r²SCAN predicts that CaPbCdO2Cl2 in Cm has a density of 5.267 g/cm³, a mean distance to the nearest neighbour of 2.363 Å, a lattice constant a of 12.49 Å, a lattice constant b of 3.828 Å, a lattice constant c of 7.248 Å and a β of the conventional cell of 122.7 °.